| Crystal | Symmetry | System | Theory | Remark | Surface energy γ [J/m^2] |
|---|---|---|---|---|---|
| W3Nb | No. 225 | (211) surface plane | r2SCAN+rVV10 | - | 3.9 |
| BiSnPt2Ba | No. 11 | (11-2) surface plane | r²SCAN | - | 0.7 |
| Bi3CuTi5 | No. 193 | (10-10) surface plane | r²SCAN | - | 1.0 |
| BaRb2O2 | No. 14 | (11-1) surface plane | r²SCAN | - | 0.3 |
| Ag3AsS4 | Pmn21 | (210) surface | r2SCAN+rVV10 | perhaps lowered by a distortion | 0.4 |
| Ga5As3Te3 | No. 7 | (201) surface plane | r2SCAN+rVV10 | - | 0.7 |
| Zr4C3O | No. 65 | (201) surface plane | r²SCAN | - | 1.6 |
| Pd3Ge2 | No. 63 | (111) surface plane | r2SCAN+rVV10 | - | 1.5 |
| MgInGaO4 | P4122 | (210) surface | r²SCAN | - | 1.6 |
| SiTeS | No. 46 | (013) surface plane | r2SCAN+rVV10 | - | 0.1 |
| ordered Hg0.25Zn0.75O | No. 31 | (230) surface plane | r²SCAN | - | 0.9 |
| dirubidium tungstate | No. 62 | (111) surface plane | r²SCAN | perhaps lowered by a distortion | 0.3 |
| MnLaSrSbO6 | No. 7 | (11-2) surface plane | r2SCAN+U | may be polar | 1.1 |
| Ru3Co | No. 194 | (10-10) surface plane | r²SCAN | - | 2.8 |
| MgCo2O4 | Fd-3m | (311) surface, no spin | r2SCAN+U | may be polar | 2.5 |
| BeAg2SiS4 | No. 82 | (100) surface plane | r²SCAN | - | 0.6 |